| compound | space group | case | functional | remark | formation energy with the Fermi level at midgap [eV] |
|---|---|---|---|---|---|
| ScInS2 | No. 166 | sulfur self-interstitial (S_i), under the most favorable growth conditions for the defect | r²SCAN with HSE06 band edges | further charges may be stable | 2.30 |
| Li4Ca2MgSi2N6 | No. 12 | chromium at the magnesium position (CrMg), under the most favorable growth conditions for the defect | r²SCAN with HSE06 band edges | further charges may be stable | 0.45 |